Computed values

Calculations on electrons in HgZnO2 (space group R-3m) with HSE06 + spin-orbit coupling yield an absolute Seebeck coefficient S(T = 600 K) at doping level N = 1e+18 cm⁻³ of -547 μV/K, an absolute Seebeck coefficient S(T = 600 K) at doping level N = 1e+19 cm⁻³ of -356 μV/K, an absolute Seebeck coefficient S(T = 600 K) at doping level N = 1e+20 cm⁻³ of -209 μV/K and an absolute Seebeck coefficient S(T = 600 K) at doping level N = 1e+21 cm⁻³ of -87 μV/K.